A surface Ir atom (bonded to 9 Ir, and to N of the adsorbate; 0.1 Å above the adsorbate-free surface's top heavy atom; one of 2 alike) beside reacted SiH(NMe2)3 (split into C6H18N3Si (on Ir) and H (on Ir)) on uncovered (111) face of iridium (areal coverage of 0.98 per square nanometer) was studied in r2SCAN ΔSCF on r2SCAN+rVV10 geometries (remark: its lab check passed, but had no case like this; other products may be lower), where its Ir 4f7/2 core-level binding energy relative to EF (calibrated against one experimental peak) equals 60.68 eV, its Ir 4f7/2 binding energy shift relative to the substrate peak equals -0.12 eV, its Ir 4f7/2 XPS shift due to initial-state effects, measured from the substrate's own peak equals -0.22 eV and its final-state term of ΔEB(Ir 4f7/2) relative to the substrate peak equals 0.10 eV.